Computed values

When the reaction Ni(CH2CHCH2)(Cp)* → Ni(CH2CHCH)(Cp)* + H* on Ni-terminated δ-Ni2Si(100) (axes b < a < c) is calculated with RPBE//rev-vdW-DF2, the forward activation barrier from the adsorbed reactant is 0.53 eV and the apparent activation energy relative to the gas-phase reactant is -0.76 eV.
When the reaction Mo(NH3)Br4* → Mo(HBr)(NH2)Br3* on Mo/N-terminated β-Mo2N(001) is calculated with RPBE//rev-vdW-DF2, the forward activation barrier from the adsorbed reactant is 1.45 eV.